First-principles data

Crystal	Symmetry	System	Method	Remark	Result	measured
ordered Sc0.4In0.4Ga0.2N	Cm	substitutional oxygen on the nitrogen site (site 4 of 5), 1 of 15 replaced	PBEsol	-	calculated largest energy gap near the Fermi level 1.526 eV; calculated energy separation between the highest filled and lowest empty states 0.000 eV	-
Ag1 Cu1 I2	P3m1	-	HSE06	-	calculated smallest valence-to-conduction band gap at the same k-point 2.498 eV	-
Ba2LaCu2TaO8	P4/mmm	F substituting for O (2-fold site), 1 in 16	WC	doubtful: it includes the strain energy of another functional's geometry	energy of substitution -0.72 eV	-
ordered Mg0.5Zn0.5O	P3m1	+0.8% biaxial strain in the (0001) plane	HSEsol	-	calculated largest energy gap near the Fermi level 3.280 eV; calculated energy separation between the highest filled and lowest empty states 3.280 eV	Mg0.5Zn0.5O (alloy): band gap 4.5 eV (film)
manganese pyrovanadate (Mn2V2O7)	C2/m	-	LDA	-	shortest interatomic contact 1.723 Å	-
(110)-oriented Si4 Ti1 W1 surface	F222	4.0 Å slab	optB86b-vdW	-	density of states within about 0.2 eV of the Fermi energy 0.585 states/eV per atom	-
Co1 Ga5 Y1	P4/mmm	-	PBE	-	lattice parameter along the a axis 4.227 Å; unit-cell edge length c 6.840 Å	a = 4.218, c = 6.805 Å (HoCoGa5 type)
ordered Sn0.2Ge0.8Se0.2Te0.8	Cm	neutral tellurium-site vacancy (site 2 of 4), supercell size: 30 atoms, reference: pure elements	LDA	-	formation energy E_f 2.66 eV	-
ordered Sc0.4In0.4Al0.2N	Imm2	-	AM05	-	calculated E_gap 1.30 eV	-
indium nitride (InN)	-	-	PBE	doubtful: it includes the strain energy of another functional's geometry	ΔH_f 0.00 eV/atom	formation enthalpy -4.8 kcal/mol, or -0.104 eV/atom (298 K)
Hf2ZrSe3Te3	Cm	-	PBE+D3(BJ)	-	average volume per atom 26.8 Å³ per atom	-
(001)-oriented Cd1 Hf2 surface	I4/mmm	20.6 Å slab	r2SCAN+rVV10	-	electron work function 4.35 eV	-
(010)-oriented Nb2 Sn1 V1 surface	Ama2	3.7 Å slab	PBE	-	electron work function 4.60 eV	-
ordered AlAs0.25Sb0.75	P-43m	-	PBEsol	-	average volume per atom 27.5 Å³ per atom	-
Mo1 S1 Te1	-	2D slab	LDA	doubtful	electron affinity (EA) 4.86 eV	-
NaCl-type lithium hydride	-	-	rSCAN	-	ΔH_f -0.47 eV/atom	formation enthalpy -90 kJ/mol (cubic)
SnSe2	-	neutral Se-on-Sn antisite in a sheet, 36-atom cell, Sn-rich	SevenNet-l3i5 (machine-learned potential)	-	formation energy E_f 2.43 eV	-
(11-20)-oriented As2 Be1 Sn1 surface	R3m	6.0 Å slab	HSE06	doubtful: the gap is so narrow that the bands may be crossed or inverted	calculated smallest valence-to-conduction band gap at the same k-point 0.467 eV	-
(001)-oriented Mo1 Si6 W2 surface	C222	13.2 Å slab	PBEsol	-	surface energy 2.26 J/m^2	-
Co3 La1 Ni1 Zn1	P-6m2	-	PBEsol	-	calculated E_gap 0.00 eV	-
(11-20)-oriented rhombohedral perovskite lanthanum cobaltite surface	-	10.8 Å slab	PET-MAD-S 1.6 (machine-learned potential)	-	surface energy 1.49 J/m^2	-
AlIn2GaN4	Cm	-	r2SCAN	-	average volume per atom 13.1 Å³ per atom	-
Mo3Te2Se4	-	sheet	r2SCAN	doubtful: it includes the strain energy of another functional's geometry	mixing enthalpy ΔH_mix with respect to MoTe2 and MoSe2 in the same 2D structure 7.822 meV atom⁻¹	-
Ca2SnGe	-	(010) film, about 9 Å thick (on the ordered crystal's own axes)	optB88-vdW	-	density of states within about 0.2 eV of the Fermi energy 0.658 states/eV per atom	-